DFT results

formula & case & method & remark & average reaction energy from zero to this coverage [eV] & mean energy change of the reaction on going from 2.2 nm⁻² to this coverage [eV] \\
\hline
clean AlN(10-10) surface after uptake of 4.3 Cl atoms/nm² & reaction 1/2 Cl2(g) → Cl(surface), 0.93 nm² cell & r2SCAN+rVV10 & not checked against measurements; a rebuilt layer, which a real surface needn't reach & -2.12 & -2.37 \\